Pnma LaGaO3(110) on R-3 MgPSe3(0001) / r2SCAN+rVV10 / ideal work of separation (W_sep): 0.285 J/m² / shortest distance across the interface: 3.09 Å / interfacial dipole energy: -0.0655 eV